Calculated properties

## NaRb2TlCl6 in R-3
SevenNet-0 (machine-learned potential) results
formation energy: -1.5 eV per atom

## InBiS3 in C2/m, No. 12
HSE06+D3(BJ) results
formation energy: -0.6 eV per atom

## Sc2NbB6 in P6/mmm, No. 191
PET-OMAD-S (machine-learned potential) results
formation energy: -1.0 eV per atom

## CdHgO2 in P63/mmc
MACE-MPA-0 (machine-learned potential) results
formation energy: -0.8 eV per atom

## InGa3P3Sb in P3m1
PBEsol results
formation energy: -0.2 eV per atom

## BeMg3TeS3 in R3m, No. 160
GAM results
formation energy: -0.7 eV per atom

## Be2SeS in Cmmm
PET-OMAD-S (machine-learned potential) results
formation energy: -0.9 eV per atom

## HfNb2Ni6Ga3 in Immm, No. 71
SevenNet-l3i5 (machine-learned potential) results
formation energy: -0.4 eV per atom

## Ba2PbSrO4 in P4/mmm
r2SCAN results
formation energy: -2.4 eV per atom

## TaCu2Al in P4/mmm, No. 123
MS2 results
remark: doubtful: it includes the strain energy of another functional's geometry
formation energy: -0.1 eV per atom

## In3P2Sb in I-4m2, No. 119
r2SCAN results
formation energy: -0.3 eV per atom

## ZrNb3O6 in R-3, No. 148
r2SCAN results
formation energy: -2.9 eV per atom

## KZnSH in R-3m, No. 166
MS0 results
formation energy: -0.7 eV per atom

## K3NaC4N4 in Pm, No. 6
PBEsol results
formation energy: -0.1 eV per atom

## TiAg2 in I4/mmm
OFR2 results
remark: doubtful: it includes the strain energy of another functional's geometry
formation energy: 0.0 eV per atom

## YGe2TaO8 in I-4m2, No. 119
MACE-MPA-0 (machine-learned potential) results
formation energy: -2.5 eV per atom

## ZrAgIn in F-43m, No. 216
PBEsol results
formation energy: -0.1 eV per atom

## HgHfCl6 in R-3
LDA results
remark: doubtful: it includes the strain energy of another functional's geometry
formation energy: -1.5 eV per atom

## TiCrRu5Ir in Amm2
HSE06 results
formation energy: 0.0 eV per atom

## CaZnW2O8 in I-4, No. 82
r²SCAN-L results
formation energy: -2.3 eV per atom

## Pb3SiO8 in Immm
r2SCAN results
formation energy: -1.3 eV per atom

## Mg3Pt2Au in P4/mmm, No. 123
revTPSS results
remark: doubtful: it includes the strain energy of another functional's geometry
formation energy: -0.7 eV per atom

## B2NP in P-4m2
LDA results
remark: doubtful: it includes the strain energy of another functional's geometry
formation energy: -0.6 eV per atom

## LaNi2Ga in R-3m
AM05 results
formation energy: -0.5 eV per atom

## CrFeCoPb in F-43m, No. 216
SCAN results
remark: doubtful: it includes the strain energy of another functional's geometry
formation energy: 0.5 eV per atom

## BeMg3S3Se in R3m
PET-OMat-S (machine-learned potential) results
formation energy: -1.2 eV per atom

## Ca2SnSeS2 in C2, No. 5
PBEsol results
formation energy: -1.6 eV per atom

## RbSrIrH6 in F-43m, No. 216
r2SCAN results
formation energy: -0.6 eV per atom

## NaCu2VSe4 in P-42m
mBEEF results
formation energy: -0.7 eV per atom

## VTa4MoC6 in P-3m1, No. 164
PET-OMAD-S (machine-learned potential) results
formation energy: -0.5 eV per atom

## CaZnO2 in Cmcm, No. 63
r2SCAN results
formation energy: -2.4 eV per atom

## La4Sc2O9 in P-3m1, No. 164
HSE06 results
formation energy: -3.4 eV per atom